First-principles data

Task: estimate the HSEsol result for BaHfTe3 (Pnma).
Answer: atomic volume 33.2 A^3/atom